Simulation summary

r2SCAN meta-GGA gives the (100) surface plane of TaWMo in Fmm2, No. 42 (7.9 Å thick layer) a vacuum work function of 4.1 eV. optB88-vdW predicts that the (110) surface of rock-salt ZrN in Fm-3m (8.1 Å film) (remark: doubtful: it includes the strain energy of another functional's geometry) has a surface energy γ of 3.0 J/m2. PBE+D3(BJ) predicts that the neutral hydrogen interstitial (H_i) in CaCd2Sb2 in P-3m1, No. 164 (30 atoms per supercell, pure elements as reference) (remark: doubtful: it includes the strain energy of another functional's geometry) has an E_form of 1.3 eV. DFT (PBEsol) gives the (010) surface of PdNiGeSi in Pmc21 (5.9 Å film) an avg. NN distance rNN of 2.340 Å, a film thickness measured between the outermost atomic centers of 4.750 Å and a shortest interatomic distance of 2.298 Å. DFT (PBE) gives nitrogen-site hydrogen (H_N) in HfNbCN in P3m1, No. 156 (1 out of 9) a D(E) averaged from about 0.4 eV below to about 0.4 eV above EF of 0.257 states/eV per atom. vdW-DF gives a freestanding sheet of MnZnCl4 in C2/m, No. 12 (1-layer-thick film) an electron affinity of 4.4 eV. DFT (PBEsol) predicts that the (110) surface plane of B2 TiZn in Pm-3m, No. 221 (10.9 Å thick layer) has a vacuum work function of 4.3 eV. DFT (PBEsol) predicts that neutral antisite silicon on the tin sublattice (Si_Sn) in ordered MgSn0.5Si0.5N2 in I-4, No. 82 (32 atoms per supercell, pure elements as reference) has an E_form of -2.9 eV. SevenNet-0 (machine-learned potential) gives GeSi4C in Imm2, No. 44 (remark: doubtful: it relaxed to a cell whose proportions differ from the given one's by over 8%) a bulk modulus B0 of 100 GPa. r²SCAN+rVV10 gives a sheet of BiSbBr6 in R3 (3 layers) an electron affinity of 4.2 eV. DFT (PBEsol) predicts that the (100) surface plane of ordered Mg0.2Hg0.8Te in I-4m2, No. 119 (4.6 Å thick layer) has a calculated Eg of 1.3 eV. DFT (PBEsol) gives the (010) surface plane of NbWMo in Fmm2, No. 42 (4.5 Å thick layer) a surface energy γ of 3.0 J/m2. HSE06@PBE predicts that the (11-20) surface plane of ordered ZnS0.25Se0.5Te0.25 in P3m1, No. 156 (4.0 Å thick layer) has an ionisation energy of 6.6 eV. DFT (PBE) predicts that neutral antisite tin on the lead sublattice (Sn_Pb) in a sheet of PbSi3C3Sn (cell size N_atoms = 32) (remark: doubtful) has a D(E) averaged from about 0.4 eV below to about 0.4 eV above EF of 0.205 states/eV per atom. DFT (PBE) predicts that a neutral missing niobium atom (V_Nb) (site 1 of 2) in ordered Ta0.4Nb0.6N in P-6m2, No. 187 (cell size N_atoms = 40) has a D(E) averaged from about 0.4 eV below to about 0.4 eV above EF of 0.229 states/eV per atom. PET-OMat-S (machine-learned potential) gives zinc-blende gallium bismuthide in F-43m, No. 216 a mean atomic volume of 34 Å³ per atom.